rhombohedral aluminium fluoride
functional: HSE
calculated direct gap Eg^dir: 10.52 eV
measured: band gap 11.0 eV (approximate value)